First-principles data

rhombohedral ordered AlP$_{0.5}$As$_{0.5}$ in R3, Si at the P position (SiP) (site 1 of 2), 1 in 8
functional: r2SCAN meta-GGA
cell parameter a: 9.684 angstrom
lattice constant c: 11.90 angstrom
mean dopant–neighbour distance over the 4 closest atoms: 2.483 angstrom
per-atom volume change ΔV/V$_{0}$: 0.305 %

1T-PtS2 in P-3m1, Bi substituting for Pt, 1 in 9
functional: r2SCAN+rVV10
cell parameter a: 3.576 angstrom
lattice constant c: 5.332 angstrom
mean dopant–neighbour distance over the 6 closest atoms: 2.674 angstrom
per-atom volume change ΔV/V$_{0}$: 5.529 %

rhombohedral Cr$_{6}$LaS$_{8}$ in R$\bar{3}$, Se at the S position (SeS) (3-fold site), 1 in 16
functional: r2SCAN meta-GGA
cell parameter a: 8.800 angstrom
lattice constant c: 11.17 angstrom
mean dopant–neighbour distance over the 3 closest atoms: 2.344 angstrom
per-atom volume change ΔV/V$_{0}$: 1.024 %

monoclinic Hf$_{2}$S$_{2}$Se$_{4}$Zr in C2/m
functional: HSE06+D3
cell parameter a: 14.12 angstrom
unit cell dimension b: 3.709 angstrom
lattice constant c: 8.931 angstrom
density: 6.151 g/cm³
average nearest-neighbor distance ⟨d$_{NN}$⟩: 2.606 angstrom
conventional-cell β: 107.0 deg

tetragonal FeNaP in P4/nmm
functional: DFT (PBEsol)
cell parameter a: 3.751 angstrom
lattice constant c: 6.699 angstrom
density: 3.869 g/cm³
average nearest-neighbor distance ⟨d$_{NN}$⟩: 2.434 angstrom
minimum interatomic distance: 2.192 angstrom

tetragonal GaIn$_{2}$Zr in I4/mmm
functional: r2SCAN meta-GGA
cell parameter a: 4.106 angstrom
lattice constant c: 9.787 angstrom

CeFe2P2 in I4/mmm
functional: r2SCAN meta-GGA
cell parameter a: 3.785 angstrom
lattice constant c: 10.25 angstrom

α-cadmium diphosphide, Ir at the Cd position (IrCd), 1 in 16
functional: r2SCAN meta-GGA
cell parameter a: 9.873 angstrom
unit cell dimension b: 5.405 angstrom
lattice constant c: 5.165 angstrom
mean dopant–neighbour distance over the 4 closest atoms: 2.305 angstrom
per-atom volume change ΔV/V$_{0}$: -1.804 %

monoclinic MoNi$_{4}$Ru$_{3}$ in Cm
functional: r2SCAN meta-GGA
cell parameter a: 9.518 angstrom
unit cell dimension b: 2.664 angstrom
lattice constant c: 8.934 angstrom

rhombohedral Cd$_{5}$MgSe$_{6}$ in R3
functional: r2SCAN meta-GGA
cell parameter a: 7.481 angstrom
lattice constant c: 21.13 angstrom

orthorhombic Cu$_{2}$S$_{2}$SiTe$_{2}$Zn in Fmm2, As at the S position (AsS), 1 in 8
functional: r2SCAN meta-GGA
cell parameter a: 7.736 angstrom
unit cell dimension b: 8.082 angstrom
lattice constant c: 11.34 angstrom
mean dopant–neighbour distance over the 4 closest atoms: 2.345 angstrom
per-atom volume change ΔV/V$_{0}$: 0.609 %

tetragonal Ag$_{2}$I$_{4}$Te in I4/m, As at the Te position (AsTe), 1 in 4
functional: HSE06 hybrid DFT
cell parameter a: 8.269 angstrom
lattice constant c: 7.865 angstrom
mean dopant–neighbour distance over the 4 closest atoms: 2.859 angstrom
per-atom volume change ΔV/V$_{0}$: -0.579 %

Au3SnSb2 in I4/mmm, Mg substituting for Sn, 1 in 5
functional: r2SCAN meta-GGA
cell parameter a: 4.001 angstrom
lattice constant c: 17.34 angstrom
mean dopant–neighbour distance over the 6 closest atoms: 2.847 angstrom
per-atom volume change ΔV/V$_{0}$: -0.431 %

rhombohedral Cd$_{3}$MgS$_{2}$Se$_{2}$ in R3m, Bi at the Mg position (BiMg), 1 in 4
functional: r2SCAN meta-GGA
cell parameter a: 4.253 angstrom
lattice constant c: 41.44 angstrom
mean dopant–neighbour distance over the 4 closest atoms: 2.856 angstrom
per-atom volume change ΔV/V$_{0}$: 2.401 %

rhombohedral C$_{3}$SiTi$_{8}$ in R$\bar{3}$m, Ta at the Ti position (TaTi) (3-fold site), 1 in 16
functional: r2SCAN meta-GGA
cell parameter a: 6.182 angstrom
lattice constant c: 16.03 angstrom
mean dopant–neighbour distance over the 3 closest atoms: 2.179 angstrom
per-atom volume change ΔV/V$_{0}$: -0.547 %

monoclinic Al$_{6}$As$_{2}$P$_{3}$Sb in Cm
functional: r2SCAN meta-GGA
cell parameter a: 13.27 angstrom
unit cell dimension b: 4.001 angstrom
lattice constant c: 11.32 angstrom

rhombohedral Pb$_{4}$SSe$_{4}$Sn in R3m, As at the S position (AsS), 1 in 4
functional: r2SCAN meta-GGA
cell parameter a: 4.301 angstrom
lattice constant c: 53.06 angstrom
mean dopant–neighbour distance over the 6 closest atoms: 2.947 angstrom
per-atom volume change ΔV/V$_{0}$: -0.382 %

trigonal CsK$_{2}$O$_{8}$P$_{2}$Sc in P$\bar{3}$m1, Ca at the K position (CaK), 1 in 4
functional: r2SCAN meta-GGA
cell parameter a: 5.614 angstrom
lattice constant c: 7.448 angstrom
mean dopant–neighbour distance over the 7 closest atoms: 2.626 angstrom
per-atom volume change ΔV/V$_{0}$: -1.505 %

Ba2La2ZnW2O12 in R-3, Nb substituting for W, 1 in 4
functional: r2SCAN meta-GGA
cell parameter a: 5.704 angstrom
lattice constant c: 27.51 angstrom
mean dopant–neighbour distance over the 6 closest atoms: 2.000 angstrom
per-atom volume change ΔV/V$_{0}$: 0.378 %

Ag3Sn4 in P-1
functional: r2SCAN meta-GGA
cell parameter a: 4.446 angstrom
unit cell dimension b: 5.846 angstrom
lattice constant c: 6.985 angstrom

monoclinic Ba$_{3}$Pd$_{2}$Zn$_{4}$ in C2/m, Mg at the Zn position (MgZn) (next to 1 Pd and 2 Zn), 1 in 12
functional: r2SCAN meta-GGA
cell parameter a: 12.19 angstrom
unit cell dimension b: 4.527 angstrom
lattice constant c: 9.151 angstrom
mean dopant–neighbour distance over the 3 closest atoms: 2.740 angstrom
per-atom volume change ΔV/V$_{0}$: 1.514 %

CaSnN2 in I-42d, P substituting for N, 1 in 16
functional: r2SCAN meta-GGA
cell parameter a: 5.682 angstrom
lattice constant c: 8.095 angstrom
mean dopant–neighbour distance over the 2 closest atoms: 2.440 angstrom
per-atom volume change ΔV/V$_{0}$: 3.507 %

tetragonal Ag$_{2}$CuS$_{4}$Sn in I$\bar{4}$, Bi at the Sn position (BiSn), 1 in 4
functional: r2SCAN meta-GGA
cell parameter a: 5.723 angstrom
lattice constant c: 10.96 angstrom
mean dopant–neighbour distance over the 4 closest atoms: 2.573 angstrom
per-atom volume change ΔV/V$_{0}$: 1.164 %

hexagonal ordered Si$_{0.5}$Ge$_{0.5}$ in P6$_{3}$mc
functional: r2SCAN meta-GGA
cell parameter a: 3.903 angstrom
lattice constant c: 19.38 angstrom